Simulation summary

At the B3PW91 level, HgB2C8N8 [P-3m1] (at 1.5 GPa) shows a calculated E_gap of 6.6 eV.